Simulation summary

r2SCAN+rVV10 predicts that one HF molecule in a-SiOₓ (x = 1.5, Si44O66 model) (at one cell's bottleneck, in a ring of 7 Si and 7 O atoms, centred 2.33 Å from the nearest atom of the undisturbed glass, closest contact H to O 1.53 Å, at the transition state) (remark: the glass is a bond-switching model) has a largest harmonic wavenumber of the guest species with the host immobilized of 3440 cm^-1, an ω_harm of the guest (2nd highest mode, fixed host) of 860 cm^-1, a 3rd largest harmonic wavenumber of the guest species with the host immobilized of 660 cm^-1, a 4th highest harmonic normal-mode frequency of the gas species with the glass network fixed of 320 cm^-1 and a 5th highest harmonic normal-mode frequency of the gas species with the glass network fixed of 170 cm^-1.